First-principles data

WC gives the (110) surface of AgInTe2 (space group I-42d) (4.5 Å film) (remark: doubtful: it includes the strain energy of another functional's geometry) a surface energy γ of 0.27 J/m². PBE gives the (010) surface plane of HfGeO4 (space group No. 65) (d_slab = 10.0 Å) a surface energy γ of 1.19 J/m².